At the DD-PBE0 on HSE06 geometries level, an oxygen self-interstitial (O_i) in cubic yttrium oxide (Ia-3, No. 206) (charge -1, spin 1/2, about C1 symmetry, nucleus: Y with 6 O at 2.24 to 2.30 Å, 4.21 Å from the atom with the most spin) (remark: this charge is never the stable one; the isotropic part lacks core polarization) shows an isotropic ⁸⁹Y hyperfine coupling a of -3.37 MHz and an axial ⁸⁹Y hyperfine coupling b (A∥ = a + 2b) of -1.29 MHz.
According to PBEsol on HSE06 geometries, yttrium on the silicon site (YSi) in β-silicon nitride (P63/m, No. 176) (charge -2, spin 1/2, about Cs symmetry, nucleus: Y with 5 N at 2.11 to 2.75 Å, part of the defect and with the most spin) (remark: hardly checked against measurements for such a metal; this charge is never the stable one; the orbital term is left out, and may be large; the isotropic part lacks core polarization) has an isotropic ⁸⁹Y hyperfine coupling a of -16.2 MHz and an axial ⁸⁹Y hyperfine coupling b (A∥ = a + 2b) of -5.90 MHz.
At the r2SCAN on HSE06 geometries level, yttrium on the silicon site (YSi) in quartz (silica) (P3221, No. 154) (charge 0, spin 1/2, about C1 symmetry, nucleus: Y with 6 O at 2.02 to 2.88 Å, part of the defect, 2.59 Å from the atom with the most spin) (remark: the isotropic part lacks core polarization) shows an isotropic ⁸⁹Y hyperfine coupling a of 3.65 MHz and an axial ⁸⁹Y hyperfine coupling b (A∥ = a + 2b) of 0.05 MHz.
At the DD-PBE0 on HSE06 geometries level, yttrium in an interstitial position (Y_i) in diamond cubic silicon (charge 0, spin 3/2, about Td symmetry, nucleus: Y with 10 Si at 2.56 to 2.84 Å, part of the defect and with the most spin) (remark: hardly checked against measurements for such a metal; the ground state is unsure; probably depends on the cell's size; the orbital term is left out, and may be large; the isotropic part lacks core polarization) shows an isotropic ⁸⁹Y hyperfine coupling a of 0.06 MHz and an axial ⁸⁹Y hyperfine coupling b (A∥ = a + 2b) of 0.00 MHz.